Computed values

## monoclinic AuAgBa₂O₄ (C2/m, #12)
HSE06 results
lowest Γ-point phonon frequency excluding acoustic modes (imaginary reported as negative): 45.93 1/cm

## BaCdIn3 (I-4m2), -2% uniaxial strain along [100]
PET-MAD-S 1.6 (machine-learned potential) results
lowest Γ-point phonon frequency excluding acoustic modes (imaginary reported as negative): 31.14 1/cm

## trigonal Cu₃CsSe₂ (P3̄m1, #164)
PBEsol results
lowest Γ-point phonon frequency excluding acoustic modes (imaginary reported as negative): 59.16 1/cm
ε∞ (isotropic average): 5.741
κl,avg (300 K): 1.069 W m-1 K-1
κL perpendicular to c at room temperature: 1.165 W m-1 K-1
c-axis phonon thermal conductivity κph at room temperature: 0.877 W m-1 K-1
mean κ_lat of the monoisotopic crystal at room temperature: 1.071 W m-1 K-1

## tetragonal SnPdBaSi₂ (I4mm, #107)
r²SCAN results
lowest Γ-point phonon frequency excluding acoustic modes (imaginary reported as negative): 87.28 1/cm